DFT results

Task: estimate the r2SCAN+rVV10 result for Na2AgNdI6 (R3).
Answer: in-plane electron effective mass m*$_{ab}$ 1.3 mₑ and conduction-band effective mass along c 6.5 mₑ